clean Cu(111), tetraisopropoxohafnium adsorbed on a full inhibitor layer of acetylacetone (enol) (bound by Hacac → C5H7O2* + ½ H2; 2.7 per nm²), at a gas pressure of 10 Pa, in a 1.48 nm² simulation cell
functional: transition-state theory on rev-vdW-DF2//r2SCAN+rVV10
remark: not checked against measurements; the inhibitors move aside, over an unknown barrier; with estimated vibrations
log₁₀ of the equilibrium fractional surface coverage of the undissociated molecule at 250 °C, reactions excluded: -9.7

clean Ru(0001), RuO4 adsorbed on a full inhibitor layer of N,N-dimethylaniline (bound by PhNMe2 → C8H10N* + ½ H2; 1.9 per nm²), less one molecule per cell,, at a gas pressure of 10 Pa, in a 1.57 nm² simulation cell
functional: transition-state theory on optB88-vdW//r2SCAN+rVV10
remark: not checked against measurements; with estimated vibrations
log₁₀ of the equilibrium fractional surface coverage of the undissociated molecule at 250 °C, reactions excluded: 0.0

a-SiO2 (4.1 OH/nm²), tricarbonyl(trimethylenemethane)ruthenium adsorbed on a full inhibitor layer of pivalic acid (bound by tBuCOOH + OH* → C5H9O2* + H2O; 2.8 per nm²), less one molecule per cell,, at a gas pressure of 10 Pa, in a 1.45 nm² simulation cell
functional: transition-state theory on ωB97M-V//r2SCAN+rVV10
remark: not checked against measurements; one patch of a glass that a learned potential made; the slab has a lower form; with estimated vibrations
log₁₀ of the equilibrium fractional surface coverage of the undissociated molecule at 250 °C, reactions excluded: -7.2

a-TiO2 (4.1 OH/nm²), acetylacetone (enol) adsorbed, at a gas pressure of 10 Pa, in a 1.46 nm² simulation cell
functional: transition-state theory on r2SCAN+rVV10
remark: not checked against measurements; one patch of a glass that a learned potential made
log₁₀ of the equilibrium fractional surface coverage of the undissociated molecule at 250 °C, reactions excluded: -3.0

a-Al2O3 (7.2 OH/nm²), GaCl3 adsorbed, at a gas pressure of 10 Pa, in a 1.11 nm² simulation cell
functional: transition-state theory on rev-vdW-DF2//r2SCAN+rVV10
remark: not checked against measurements; includes a surface proton's move; one patch of a glass that a learned potential made; the slab has a lower form
log₁₀ of the equilibrium fractional surface coverage of the undissociated molecule at 250 °C, reactions excluded: 0.0

bare Mo(110), MoO2Cl2 adsorbed on a full inhibitor layer of ethanethiol (bound by EtSH → C2H5S* + ½ H2; 5.9 per nm²), less one molecule per cell,, 1.54 nm² cell, gas at 10 Pa
functional: transition-state theory on r2SCAN+rVV10
remark: not checked against measurements; it binds more strongly between the inhibitors; the adsorbed precursor is ionized, so this holds only at about one per cell; with estimated vibrations
log₁₀ of the equilibrium fractional surface coverage of the undissociated molecule at 400 °C, reactions excluded: -4.0

clean W(110), (cyclopentadienyl)tris(dimethylamido)hafnium adsorbed on a full inhibitor layer of butyl(dimethylamino)dimethylsilane (bound by SiMe2(nBu)(NMe2) → SiC8H20N* + ½ H2; 2.0 per nm²), at a gas pressure of 10 Pa, in a 1.48 nm² simulation cell
functional: transition-state theory on r2SCAN+rVV10
remark: not checked against measurements; with estimated vibrations
log₁₀ of the equilibrium fractional surface coverage of the undissociated molecule at 250 °C, reactions excluded: -6.6

clean (100)-oriented TiN surface, MoF6 adsorbed on a full inhibitor layer of bis(dimethylamino)dimethylsilane (bound by SiMe2(NMe2)2 → SiC4H12N* + C2H6N*; 1.1 per nm²), less one molecule per cell,, at a gas pressure of 10 Pa, in a 1.78 nm² simulation cell
functional: transition-state theory on r2SCAN+rVV10
remark: not checked against measurements; with estimated vibrations
log₁₀ of the equilibrium fractional surface coverage of the undissociated molecule at 400 °C, reactions excluded: 0.0

a-HfO2 (6.7 OH/nm²), tetrakis(dimethylamido)hafnium adsorbed on a full inhibitor layer of hexamethyldisilazane (bound by SiMe3(NHSiMe3) + H* → SiC3H9* + SiC3H11N; 2.5 per nm²), less one molecule per cell,, at a gas pressure of 10 Pa, in a 1.19 nm² simulation cell
functional: transition-state theory on ωB97M-V//r2SCAN+rVV10
remark: not checked against measurements; one patch of a glass that a learned potential made; with estimated vibrations
log₁₀ of the equilibrium fractional surface coverage of the undissociated molecule at 250 °C, reactions excluded: -5.1

non-crystalline Si3N4 with 4.3 surface NH2 and 4.3 surface NH per square nanometer, tricarbonyl(trimethylenemethane)ruthenium adsorbed on a full inhibitor layer of hexafluoroacetylacetone (enol) (bound by Hhfac + NH2* → C5HO2F6* + NH3; 1.7 per nm²), less one molecule per cell,, at a gas pressure of 10 Pa, in a 1.16 nm² simulation cell
functional: transition-state theory on optB88-vdW//r2SCAN+rVV10
remark: not checked against measurements; one patch of a glass that a learned potential made; the slab has a lower form; with estimated vibrations
log₁₀ of the equilibrium fractional surface coverage of the undissociated molecule at 250 °C, reactions excluded: -5.4

amorphous MoO3 with 4.1 OH per nm² (a model of molybdenum's native oxide), methoxo(methyl)bis(methylcyclopentadienyl)hafnium adsorbed, 1.46 nm² cell, gas at 10 Pa
functional: transition-state theory on optB88-vdW//r2SCAN+rVV10
remark: not checked against measurements; a lower, reacted state exists; an electron probably moves on adsorption; one patch of a glass that a learned potential made
log₁₀ of the equilibrium fractional surface coverage of the undissociated molecule at 250 °C, reactions excluded: -3.0

bare tetragonal W2N(001), of the β-Mo2N type, H2 adsorbed, at a gas pressure of 10 Pa, in a 1.46 nm² simulation cell
functional: transition-state theory on optB88-vdW//r2SCAN+rVV10
remark: not checked against measurements; its electronic state is in doubt; the adsorbed molecule has a nearly broken bond; the slab has a lower form
log₁₀ of the equilibrium fractional surface coverage of the undissociated molecule at 250 °C, reactions excluded: -5.0

model native oxide of Cu: Cu2O(100), bridging OH coverage 5.6 per nm², Mo(CO)6 adsorbed, at a gas pressure of 10 Pa, in a 1.43 nm² simulation cell
functional: transition-state theory on r2SCAN+rVV10
remark: not checked against measurements
log₁₀ of the equilibrium fractional surface coverage of the undissociated molecule at 250 °C, reactions excluded: -8.3